Calculated properties

Co (space group Fm-3m), Ti-O pair (Ti on Co's site and interstitial O), 108-site supercell, 1.89 Å apart, sharing 4 host neighbours, O beside 5 Co / r²SCAN / magnetic moment on the Ti atom: 0.58 μB / magnetic moment on the O atom: 0.10 μB